PET-OMat-S (machine-learned potential) gives the WC-type WN (11-20) surface (5.7 Å film) an E_surf of 1.67 J m-2.
DFT (PBEsol) gives the V_Ti^0 defect (site 2 of 2) in PdIrTi2Si4 (Pm, #6) (32-atom cell) a D(E) averaged from about 0.4 eV below to about 0.4 eV above EF of 0.477 states/eV per atom.
revPBE gives the ZnCdTe2 (11-20) surface (R3m, #160) (9.0 Å film) (remark: doubtful: it includes the strain energy of another functional's geometry) an E_surf of 0.19 J m-2.
DFT (PBE) gives the Al5GaN6 (10-10) surface (P31m, #157) (9.4 Å film) an ionization energy of 5.83 eV.